{"formula": "InAl3P2As2", "sg": "P1, triclinic", "case": "point defect V_Al⁰ (site 1 of 3), supercell size: 32 atoms, reference: pure elements", "xc": "SG4", "remark": "doubtful", "formation enthalpy [eV]": 3.01}
{"formula": "TiSnSSe3", "case": "point defect V_S⁰ (3-fold site) in a sheet, supercell size: 36 atoms, reference: pure elements", "xc": "SevenNet-l3i5 (machine-learned potential)", "formation enthalpy [eV]": 0.83}
{"formula": "Cd3Zn3S4Te2", "sg": "P3m1, trigonal", "case": "point defect V_S⁰ (site 2 of 4), supercell size: 36 atoms, reference: pure elements", "xc": "HSE06 hybrid DFT", "formation enthalpy [eV]": 3.34}
{"formula": "Ti3Ir2Ga3", "sg": "P-62m", "case": "neutral Ga-on-Ti antisite, 24-atom cell, from the pure elements", "xc": "DFT (PBEsol)", "formation enthalpy [eV]": 1.21}
{"formula": "PdAuAg4", "sg": "C2/m, monoclinic", "case": "point defect V_Ag⁰ (next to 7 Ag, 2 Au and 3 Pd), supercell size: 36 atoms, reference: pure elements", "xc": "HSE06 hybrid DFT", "remark": "doubtful: it includes the strain energy of another functional's geometry", "formation enthalpy [eV]": 0.87}
{"formula": "Sr2RuGa", "sg": "R3m, rhombohedral", "case": "point defect Ga_Ru⁰, supercell size: 28 atoms, reference: pure elements", "xc": "DFT (PBEsol)", "formation enthalpy [eV]": -0.82}
{"formula": "Zn3Al2Zr3N8", "sg": "Cm, monoclinic", "case": "point defect Zn_i⁰, supercell size: 32 atoms, reference: pure elements", "xc": "r²SCAN+rVV10", "formation enthalpy [eV]": 2.89}
{"formula": "Nb3Mo5CN7", "sg": "Pm, monoclinic", "case": "point defect V_Mo⁰ (site 1 of 5), supercell size: 32 atoms, reference: pure elements", "xc": "r2SCAN meta-GGA", "formation enthalpy [eV]": 3.53}
{"formula": "SrAs2S4", "sg": "P1, triclinic", "case": "point defect V_S⁰ (site 3 of 4), supercell size: 35 atoms, reference: pure elements", "xc": "r2SCAN meta-GGA", "formation enthalpy [eV]": 0.72}
{"formula": "TaNiGe", "sg": "P-62m, hexagonal", "case": "point defect V_Ni⁰, supercell size: 27 atoms, reference: pure elements", "xc": "HSE06 hybrid DFT", "remark": "doubtful: it includes the strain energy of another functional's geometry", "formation enthalpy [eV]": 1.49}
{"formula": "RuCuAl3", "sg": "I4mm, tetragonal", "case": "point defect Ru_Cu⁰, supercell size: 25 atoms, reference: pure elements", "xc": "r2SCAN meta-GGA", "formation enthalpy [eV]": -1.76}
{"formula": "In3PSb2", "sg": "P3m1, trigonal", "case": "point defect V_In⁰ (site 5 of 6), supercell size: 36 atoms, reference: pure elements", "xc": "DFT (PBEsol)", "remark": "doubtful", "formation enthalpy [eV]": 2.22}
{"formula": "Ta5NbMo6", "sg": "Immm, orthorhombic", "case": "point defect Nb_Ta⁰ (site 2 of 3), supercell size: 24 atoms, reference: pure elements", "xc": "PET-OMAD-S (machine-learned potential)", "formation enthalpy [eV]": 0.12}
{"formula": "Sn2Ge3SiN8", "sg": "R3m", "case": "neutral Sn-on-Ge antisite, 28-atom cell, from the pure elements", "xc": "r2SCAN meta-GGA", "formation enthalpy [eV]": 0.74}
{"formula": "LuHCl", "case": "point defect V_Cl⁰ in a sheet, supercell size: 24 atoms, reference: pure elements", "xc": "HSE06 hybrid DFT", "remark": "doubtful: it includes the strain energy of another functional's geometry", "formation enthalpy [eV]": 4.14}
{"formula": "MgScZn3", "sg": "P21/m", "case": "neutral Mg-on-Zn antisite (3-fold site), 40-atom cell, from the pure elements", "xc": "DFT (PBEsol)", "formation enthalpy [eV]": 0.88}